First-principles data

r²SCAN+rVV10 shifted to the HSE06 gap run on Al₂P₂Rb₂S₉ (Pmn2₁) finished: optical absorption edge at 1 μm⁻¹ (direct transitions only) = 3.96 eV, calculated absorption onset energy minus bandgap = 0.27 eV, optical absorption edge at 10 μm⁻¹ (direct transitions only) = 4.33 eV, direct absorption coefficient at 589 nm = 0.00 per μm, ideal solar cell efficiency for a 0.5 μm thick absorber with direct absorption only = 0.2 %
r²SCAN shifted to the HSE06 gap run on RbPmMo2O8 (P-3m1) (remark: 4f levels left out) finished: optical absorption edge at 1 μm⁻¹ (direct transitions only) = 5.60 eV, calculated absorption onset energy minus bandgap = 0.06 eV, optical absorption edge at 10 μm⁻¹ (direct transitions only) = 5.74 eV, direct absorption coefficient at 589 nm = 0.00 per μm, ideal solar cell efficiency for a 0.5 μm thick absorber with direct absorption only = 0.0 %
r²SCAN shifted to the HSE06 gap + SOC run on Be2(BO3)I (R-3c) finished: optical absorption edge at 1 μm⁻¹ (direct transitions only) = 4.78 eV, calculated absorption onset energy minus bandgap = 0.16 eV, optical absorption edge at 10 μm⁻¹ (direct transitions only) = 5.58 eV, direct absorption coefficient at 589 nm = 0.00 per μm, ideal solar cell efficiency for a 0.5 μm thick absorber with direct absorption only = 0.0 %
r²SCAN+rVV10 shifted to the HSE06 gap run on Br₄Cl₂Cs₂Po (I4/mmm) finished: optical absorption edge at 1 μm⁻¹ (direct transitions only) = 3.65 eV, calculated absorption onset energy minus bandgap = 0.36 eV, optical absorption edge at 10 μm⁻¹ (direct transitions only) = 3.74 eV, direct absorption coefficient at 589 nm = 0.00 per μm, ideal solar cell efficiency for a 0.5 μm thick absorber with direct absorption only = 0.6 %